DFT results

compound	case	method	lowest principal static permittivity	middle principal static permittivity	highest principal static permittivity
PrAlO<sub>3</sub> with the perovskite structure	zero-stress R-3c structure, a<sub>pc</sub> ≤ b<sub>pc</sub> ≤ c<sub>pc</sub>, single domain, fixed strain, T = 0 K	r2SCAN+rVV10 with PBEsol's Born charges and ε∞	21.0	21.1	27.6